Calculated properties

Q: What does DD-PBE0 on HSE06 geometries give for a Lu substitutional on Hf neighboring the Li interstitial in m-HfO2 (charge +1, spin 1/2, about C1 symmetry, nucleus: Hf with 7 O at 2.04 to 2.22 Å, 2.14 Å from the atom with the most spin) (remark: the isotropic part lacks core polarization)?
A: The ¹⁷⁷Hf Fermi contact hyperfine interaction is -18.4 MHz and the ¹⁷⁷Hf dipolar HFC A_dip (A∥ = A_iso + 2A_dip) is -0.71 MHz.